Simulation summary

r²SCAN+rVV10 gives TaFeTe₂ in Cm an exfoliation energy of 21.9 meV/Å², an exfoliation energy per atom of 78 meV atom⁻¹ and an exfoliation energy relative to a lower-energy bulk stacking of 22.1 meV/Å².

r²SCAN+rVV10 gives V₂TiTe₆ in P1̄ an exfoliation energy of 20.9 meV/Å², an exfoliation energy per atom of 82 meV atom⁻¹, an exfoliation energy relative to a lower-energy bulk stacking of 21.8 meV/Å², a density of states D(EF) of the free-standing layer of 0.33 per eV per atom and a single-layer work function Φ of 5.09 eV.

r²SCAN+rVV10 predicts that HfInF₅ in Immm has an exfoliation energy of 16.8 meV/Å², an exfoliation energy per atom of 64 meV atom⁻¹ and an exfoliation energy relative to a lower-energy bulk stacking of 28.4 meV/Å².

r²SCAN+rVV10 predicts that Nb₃TaSe₈ in R3̄m has an exfoliation energy of 22.4 meV/Å², an exfoliation energy per atom of 79 meV atom⁻¹, an exfoliation energy relative to a lower-energy bulk stacking of 24.7 meV/Å², a density of states D(EF) of the free-standing layer of 0.53 per eV per atom and a single-layer work function Φ of 5.04 eV.

r²SCAN+rVV10 predicts that PtSe₂Cl₂ in C2/m has an exfoliation energy of 18.1 meV/Å², an exfoliation energy per atom of 63 meV atom⁻¹ and a monolayer ionization energy of 6.73 eV.

r²SCAN+rVV10 predicts that Fe₂Te in P3̄m1 has an exfoliation energy of 25.4 meV/Å², an exfoliation energy per atom of 64 meV atom⁻¹, a density of states D(EF) of the free-standing layer of 0.43 per eV per atom, a single-layer work function Φ of 4.12 eV and a net magnetic moment of the monolayer of 5.81 μB per formula unit.

r²SCAN+rVV10 predicts that Sb(TeO3)Cl in Pnma has an exfoliation energy of 36.7 meV/Å², an exfoliation energy per atom of 119 meV atom⁻¹ and a monolayer ionization energy of 6.64 eV.

r²SCAN+rVV10 gives La₂OI₃ in C2/m an exfoliation energy of 14.3 meV/Å², an exfoliation energy per atom of 54 meV atom⁻¹ and a monolayer ionization energy of 4.21 eV.

r²SCAN+rVV10 gives C₉H₄ClErN₂O₈ in P1̄ (remark: 4f levels left out) an exfoliation energy of 31.7 meV/Å², an exfoliation energy per atom of 35 meV atom⁻¹, a monolayer ionization energy of 5.15 eV, a single-layer electron affinity of 1.51 eV and a monolayer thickness t (top to bottom atomic plane) of 17.55 Å.

r²SCAN+rVV10 predicts that NaZn2(SO3)2(OH)·H2O in P-1 has an exfoliation energy of 34.3 meV/Å², an exfoliation energy per atom of 56 meV atom⁻¹, an exfoliation energy without layer relaxation of 43.2 meV/Å² and a monolayer ionization energy of 5.74 eV.

r²SCAN+rVV10 predicts that CaB₅O₈(OH)·H₂O in P2₁/c has an exfoliation energy of 41.4 meV/Å², an exfoliation energy per atom of 40 meV atom⁻¹, an exfoliation energy without layer relaxation of 52.7 meV/Å² and a monolayer ionization energy of 7.65 eV.

r²SCAN+rVV10 gives MnRuSe2 in P-4m2 an exfoliation energy of 25.2 meV/Å², an exfoliation energy per atom of 92 meV atom⁻¹, a density of states D(EF) of the free-standing layer of 0.38 per eV per atom, a single-layer work function Φ of 4.47 eV and a net magnetic moment of the monolayer of 1.97 μB per formula unit.

r²SCAN+rVV10 gives IrSr₂C in Immm an exfoliation energy of 47.3 meV/Å², an exfoliation energy per atom of 183 meV atom⁻¹, a density of states D(EF) of the free-standing layer of 0.76 per eV per atom, a single-layer work function Φ of 3.02 eV and a monolayer thickness t (top to bottom atomic plane) of 3.47 Å.

r²SCAN+rVV10 gives RhMnSe₂ in Pmm2 an exfoliation energy of 27.8 meV/Å², an exfoliation energy per atom of 105 meV atom⁻¹, a density of states D(EF) of the free-standing layer of 0.84 per eV per atom, an electrostatic potential step across the monolayer of 0.23 eV and a monolayer thickness t (top to bottom atomic plane) of 2.99 Å.

r²SCAN+rVV10 gives TiPb₉O₁₁ in P4 an exfoliation energy of 22.7 meV/Å², an exfoliation energy per atom of 87 meV atom⁻¹, an electrostatic potential step across the monolayer of 0.45 eV and a monolayer thickness t (top to bottom atomic plane) of 3.28 Å.

r²SCAN+rVV10 gives TaSe₃ in P2₁/m an exfoliation energy of 24.0 meV/Å², an exfoliation energy per atom of 55 meV atom⁻¹, a density of states D(EF) of the free-standing layer of 0.15 per eV per atom, a single-layer work function Φ of 4.56 eV and a monolayer thickness t (top to bottom atomic plane) of 7.89 Å.

r²SCAN+rVV10 predicts that ZrSe₃ in P2₁/m has an exfoliation energy of 20.3 meV/Å², an exfoliation energy per atom of 52 meV atom⁻¹, a monolayer ionization energy of 5.65 eV and a single-layer electron affinity of 4.79 eV.

r²SCAN+rVV10 predicts that NpO2Br in P21/m has an exfoliation energy of 14.5 meV/Å², an exfoliation energy per atom of 29 meV atom⁻¹, a monolayer ionization energy of 7.32 eV and a single-layer electron affinity of 6.30 eV.

r²SCAN+rVV10 predicts that C₂₀H₁₂FeN₈Pt in P1̄ has an exfoliation energy of 35.0 meV/Å², an exfoliation energy per atom of 42 meV atom⁻¹, a monolayer ionization energy of 3.30 eV and a single-layer electron affinity of 1.92 eV.

r²SCAN+rVV10 gives Ta₂AgS₄ in P3̄m1 an exfoliation energy of 26.3 meV/Å², an exfoliation energy per atom of 37 meV atom⁻¹, a density of states D(EF) of the free-standing layer of 0.31 per eV per atom, a single-layer work function Φ of 5.81 eV and a monolayer thickness t (top to bottom atomic plane) of 10.09 Å.

r²SCAN+rVV10 predicts that SrAs₂O₄ in C2/m has an exfoliation energy of 14.0 meV/Å², an exfoliation energy per atom of 27 meV atom⁻¹, an exfoliation energy relative to a lower-energy bulk stacking of 14.5 meV/Å² and a monolayer ionization energy of 6.05 eV.

r²SCAN+rVV10 gives CaGeBr₄ in C2 an exfoliation energy of 11.0 meV/Å², an exfoliation energy per atom of 54 meV atom⁻¹, a monolayer ionization energy of 6.79 eV and a single-layer electron affinity of 3.48 eV.

r²SCAN+rVV10 predicts that SrBr₃ in Pmmn has an exfoliation energy of 11.3 meV/Å², an exfoliation energy per atom of 36 meV atom⁻¹, an exfoliation energy relative to a lower-energy bulk stacking of 14.4 meV/Å², a density of states D(EF) of the free-standing layer of 0.11 per eV per atom and a single-layer work function Φ of 6.15 eV.

r²SCAN+rVV10 predicts that InRbGe₂Br₈ in P1̄ has an exfoliation energy of 13.2 meV/Å², an exfoliation energy per atom of 66 meV atom⁻¹, a monolayer ionization energy of 6.39 eV and a single-layer electron affinity of 3.52 eV.

r²SCAN+rVV10 gives RuCoS₂ in P4̄m2 an exfoliation energy of 27.6 meV/Å², an exfoliation energy per atom of 94 meV atom⁻¹, a density of states D(EF) of the free-standing layer of 0.32 per eV per atom, a single-layer work function Φ of 4.41 eV and a monolayer thickness t (top to bottom atomic plane) of 2.55 Å.

r²SCAN+rVV10 predicts that VSbS₄ in C2/m has an exfoliation energy of 17.9 meV/Å², an exfoliation energy per atom of 65 meV atom⁻¹, a monolayer ionization energy of 6.36 eV and a single-layer electron affinity of 5.67 eV.

r²SCAN+rVV10 predicts that Cu₂Te in C2/m has an exfoliation energy of 24.3 meV/Å², an exfoliation energy per atom of 61 meV atom⁻¹, a density of states D(EF) of the free-standing layer of 0.22 per eV per atom, a single-layer work function Φ of 4.36 eV and a monolayer thickness t (top to bottom atomic plane) of 4.33 Å.

r²SCAN+rVV10 gives PtVS4 in P1 an exfoliation energy of 20.6 meV/Å², an exfoliation energy per atom of 68 meV atom⁻¹ and an exfoliation energy relative to a lower-energy bulk stacking of 21.1 meV/Å².

r²SCAN+rVV10 predicts that RhI₂Cl in C2/m has an exfoliation energy of 14.0 meV/Å², an exfoliation energy per atom of 65 meV atom⁻¹ and an exfoliation energy relative to a lower-energy bulk stacking of 15.2 meV/Å².

r²SCAN+rVV10 gives GdHIF in R3̄m an exfoliation energy of 15.5 meV/Å², an exfoliation energy per atom of 26 meV atom⁻¹, a monolayer ionization energy of 6.44 eV and a single-layer electron affinity of 3.67 eV.

r²SCAN+rVV10 gives C₁₀H₁₁NO₈Zn in P2₁ an exfoliation energy of 56.6 meV/Å², an exfoliation energy per atom of 43 meV atom⁻¹, an exfoliation energy without layer relaxation of 77.9 meV/Å² and a monolayer ionization energy of 6.94 eV.

r²SCAN+rVV10 gives PaOICl in R3m an exfoliation energy of 15.9 meV/Å², an exfoliation energy per atom of 51 meV atom⁻¹, an electrostatic potential step across the monolayer of 0.48 eV and a net magnetic moment of the monolayer of 1 μB per formula unit.